compound; symmetry; theory; result
trigonal La₂SiCl₂; No. 164; r²SCAN+rVV10; "n(Cl 3p) per atom summed over filled states 5.4; occupied Cl 3p band center relative to the valence band maximum -4.82 eV"
hexagonal Nb₄SnB₂As; No. 187; DFT-r2SCAN; "n(B 2p) per atom summed over filled states 2.4; centroid of the occupied B 2p PDOS (E_F = 0) -3.04 eV; n(As 4s) per atom summed over filled states 1.5; centroid of the occupied As 4s PDOS (E_F = 0) -11.72 eV; n(As 4p) per atom summed over filled states 3.5; centroid of the occupied As 4p PDOS (E_F = 0) -3.74 eV"
orthorhombic CaAgSi₂; No. 62; DFT-r2SCAN; "n(Ag 4d) per atom summed over filled states 9.8; centroid of the occupied Ag 4d PDOS (E_F = 0) -5.54 eV; n(Si 3p) per atom summed over filled states 3.4; centroid of the occupied Si 3p PDOS (E_F = 0) -3.38 eV"
UMnGa5; P4/mmm; DFT-r2SCAN; "n(Ga 4s) per atom summed over filled states 1.1; centroid of the occupied Ga 4s PDOS (E_F = 0) -6.13 eV; n(Ga 4p) per atom summed over filled states 1.9; centroid of the occupied Ga 4p PDOS (E_F = 0) -3.08 eV"